crystal  symmetry  theory  ΔEf [eV atom⁻¹]
SrIrRhO6  P-31c  MACE-MPA-0 (machine-learned potential)  -1.43